DFT results

* clean GaAs(110), In atom (in C2H6In; bonded to 2 C, and to As of the surface) of reacted InMe3 (split into C2H6In (on As) and CH3 (on Ga)), coverage 0.74 per nm²: r2SCAN on r2SCAN+rVV10 geometries (remark: other products may be lower) Bader charge of In (ground state) 1.07 e, Bader charge of In (with the core hole, counting its charge) 1.28 e, adsorbate's gain of Bader electrons with the core hole (which overstates the charge transfer) 0.50
* silicon carbide (P6₃mc, hexagonal), Na occupying an interstitial site at a (3,1)-type single Shockley fault lying in the (0001) plane, 4H polytype, Zhdanov numbers counted towards the Si face, charge +1, relative to its lowest site in the bulk on the polar fault's lower-energy side: PBEsol on rescaled r2SCAN geometries (VASP) (remark: not checked against measurements; uncertain by about 0.005 eV from the potential step across the fault) site energy (2.2 Å from the fault's middle towards the anion face, beside 4 C) 1.339 eV, site energy (5.0 Å from the fault's middle towards the cation face, beside 3 C and 3 Si) 0.007 eV
* crystalline MgCl₂ (R-3m), etch reaction MgCl2(s) + HBr(g) → MgClBr(g) + HCl(g): rev-vdW-DF2//r2SCAN+rVV10 (remark: only r2SCAN+rVV10 has a lab check's verdict) overall reaction energy per atom removed 2.34 eV
* amorphous gallium-zinc oxide (1:5 Ga:Zn), Ga atom (neighbours O at 1.83, 1.83 and 1.87 Å; H at 1.61 Å; nearest metal Zn at 2.89 Å; 1.61 Å from the defect) at interstitial H (charge -1; as H on metal; nearest metals Ga at 1.6 Å, Zn at 2.0 Å, Zn at 2.8 Å, Zn at 2.9 Å and Zn at 3.1 Å): LAK ΔSCF on r2SCAN geometries (remark: not checked against measurements; a learned potential made the glass; usually not the lowest form at this charge; includes a lasting rearrangement of the glass; without the cell's charged background, about 0.2 eV higher per unit of positive charge) core-level Ga 2p binding-energy shift (relative to its element's mean in the defect-free film) -0.28 eV
* Ge transport along the Σ7 symmetric tilt grain boundary of fcc Al (boundary plane (321), tilt axis [1̄11]): DFT-PBEsol (remark: the same calculation in r2SCAN missed its lab check) segregation energy from its most stable site in bulk Al (negative if bound) -0.27 eV
* Si(100)-(2×1):Cl with one Cl on each dimer atom, etch step (*Si)2(*SiCl)SiCl + Cl(g) → (*Si)(*SiCl)SiCl2 + *Si• (Cl• breaking the Si-Si back bond), 1.18 nm² cell: r2SCAN+rVV10 (remark: its electronic state is in doubt; other bonds change too) length of the new Si-Cl bond in the product 2.08 Å
* polar orthorhombic (Pca21) HfO₂ with Ba on 3.12% of the cation sites and compensating vacancies on 1.56% of the O sites, (001) film at 0% biaxial strain, one quasi-random Hf31BaO63 cell, uniform polarization reversal with the polar and spacer layers swapping roles: r2SCAN+rVV10 (remark: this method missed its lab check; real films switch at far lower fields) intrinsic coercive field from the path's steepest slope (forward) 19.0 MV/cm, intrinsic coercive field from the path's steepest slope (backward) 13.4 MV/cm
* pristine molybdenum (110) substrate, N atom (bonded to C and N, and to 2 Mo of the surface) of intact adsorbed benzotriazole, coverage 0.89 per nm²: r2SCAN on r2SCAN+rVV10 geometries Bader charge of N (ground state) -0.85 e, Bader charge of N (with the core hole, counting its charge) -0.91 e, adsorbate's gain of Bader electrons with the core hole (which overstates the charge transfer) 0.85